| compound | system | theory | remark | quadrupole coupling C_Q of ¹¹⁵In [MHz] |
|---|---|---|---|---|
| amorphous InGaZnO4 of low density (5.53 g/cm³) | In atom (bonded to 5 O; 3.65 Å from the defect) at interstitial H (charge -1; as H on metal; nearest metals Zn at 1.7 Å, Zn at 1.9 Å, Zn at 2.1 Å, Ga at 2.7 Å and Zn at 2.7 Å) | HSE06 on r2SCAN geometries | such values missed their lab check, which had only other elements; a learned potential made the glass; usually not the lowest form at this charge; the sign means little, as η is near 1 | 238 |